PBEsol run on AlN finished: Al-N bond length (3 nearest N atoms) = 1.89 Å, force constant k of the Al–N stretch (3 nearest N atoms) = 8.8 eV/Å², d(Al–N) for the 4th nearest N atom = 1.90 Å, k_stretch(Al–N) for the 4th nearest N = 7.9 eV/Å²